Calculated properties

Within DD-r2SCAN, the hydrogen interstitial (H_i) in monoclinic hafnium oxide [P2_1/c, #14] (in its lowest form at each charge) (remark: not checked against measurements) is found to have a (+/−) charge transition level above the VBM of 4.52 eV, a linear pressure coefficient of ε(+1/-1) − E_VBM of 15 meV/GPa and a d[E_C − ε(+1/-1)]/dP of -7 meV/GPa.